DFT results

- tetragonal CaGaN in P4/nmm, zinc atom occupying a gallium lattice site (Zn_Ga), 25% Zn doping: PBE electronic DOS in a window of about ±0.4 eV centered on the Fermi energy 0.165 states/eV per atom
- trigonal Cd3S2Se in P3m1, neutral cadmium vacancy defect (Vac_Cd) (next to 3 S and 1 Se), 24-atom simulation cell: WC (remark: doubtful: the moment doesn't fit the electron count, so bands are partly filled on this k-mesh) total spin magnetic moment of the cell 0.546 Bohr magnetons, maximum spin magnetic moment on a single atom 0.060 Bohr magnetons
- Ru, neutral interstitial ruthenium (Ru_i), 36-atom supercell, referenced to the pure elements: GFN1-xTB (tight binding) formation energy E_f 7.3 eV
- HfNb2CN2 in Immm: PBEsol a-axis lattice constant 3.145 Å, cell parameter along the b axis 4.465 Å, lattice parameter c 9.407 Å, ρ 10.16 g/cm3, average nearest-neighbour interatomic distance 2.197 Å, minimum nearest-neighbour distance 2.174 Å